We ran PET-OMAD-S (machine-learned potential) on a (110)-oriented surface of tetragonal GaIn3Mg4 (P4/mmm) (4.5 Å slab) and found that its surface energy is 0.62 J/m².